First-principles data

Calculations on trimethylindium adsorbed on a full inhibitor layer of butanethiol (bound by BuSH + OH* → C4H9S* + H2O; 3.3 per nm²), less one molecule per cell, on amorphous HfO2 with 6.7 OH per nm² (1.19 nm² cell, gas at 10 Pa) with transition-state theory on rev-vdW-DF2//r2SCAN+rVV10 (remark: not checked against measurements; one patch of a glass that a learned potential made; with estimated vibrations) yield a log10(θ) at adsorption-desorption equilibrium for the intact molecule, 250 °C, reactions ignored of -6.4.
With transition-state theory on r2SCAN+rVV10, we obtain for the reaction N-H* + Ru(dmbd)(CO)3 → N-Ru(CO)3(dmbd·H)* (Ru(dmbd)(CO)3 = tricarbonyl(2,3-dimethylbutadiene)ruthenium) on NH-terminated TiN(111) (a full NH monolayer on the sites of the next N layer) (0.93 nm² cell, gas at 10 Pa) (remark: this method missed its lab check on sticking probabilities; a structure isn't fully relaxed; crowded by its periodic images; the path was followed in a higher electronic state; with estimated vibrations) a lg(A/s⁻¹) for the forward reaction of the adsorbed reactant, T = 250 °C of 14.4 and a log k (base 10, k in s⁻¹) for the surface reaction from the adsorbed state at 250 °C of -5.2.
With RPBE//r2SCAN+rVV10, we obtain for the reaction C4H10N* → C4H9N + H* at a full inhibitor layer of butylamine (bound by BuNH2 → C4H10N* + ½ H2; 2.5 per nm²) on clean Ru(0001) (1.57 nm² cell) (remark: r2SCAN+rVV10 missed its lab check on layers' densities and losses) an energy barrier to reaction of 0.84 eV, a ΔE<sub>r</sub> (products adsorbed on the surface) of 0.06 eV, a ΔE<sub>rxn</sub> to the separated products of -0.01 eV and a reaction energy for desorption of the gaseous product of -0.07 eV.
Calculations on bis(N,N'-diisopropylacetamidinato)cobalt adsorbed on methylated a-SiO<sub>2</sub> representing SiOCH, with surface densities of 2.8 nm⁻² for Si-CH<sub>3</sub> and 1.4 nm⁻² for OH (1.45 nm² cell) with transition-state theory on r2SCAN+rVV10 (remark: not checked against measurements; one patch of a glass that a learned potential made; the slab may have a lower form) yield an E<sub>a</sub>(molecular desorption, 250 °C) in the Arrhenius rate law of 1.01 eV, a log10 of the prefactor of molecular desorption in s⁻¹ at 250 °C of 20.2, a log10(k<sub>des</sub>/s⁻¹) for molecular desorption at 150 °C of 8.2, a log10(k<sub>des</sub>/s⁻¹) for molecular desorption at 250 °C of 10.5, a log10(k<sub>des</sub>/s⁻¹) for molecular desorption at 350 °C of 12.1 and a log10(k<sub>des</sub>/s⁻¹) for molecular desorption at 450 °C of 13.2.
With transition-state theory on rev-vdW-DF2//r2SCAN+rVV10, we obtain for the reaction [C4H9S]* + MoO2Cl2 → Cl* + [C4H9S]MoO2Cl at a full inhibitor layer of butanethiol (bound by BuSH → C4H9S* + ½ H2; 6.1 per nm²), less one molecule per cell, on clean W(110) (1.48 nm² cell, gas at 10 Pa) (remark: not checked against measurements; from a constrained structure, not a true saddle; the adsorbed precursor is ionized, so this holds only at about one per cell; the reference layer relaxed to a lower form; the top may be a constrained point on the way into the layer; with estimated vibrations) a base-10 logarithm of the per-site net rate in s⁻¹ at 250 °C, assuming no competing reactions of -2.4, a base-10 logarithm of the per-site net rate in s⁻¹ at 400 °C, assuming no competing reactions of -0.9 and a base-10 logarithm of the per-site net rate in s⁻¹ at 550 °C, assuming no competing reactions of -0.6.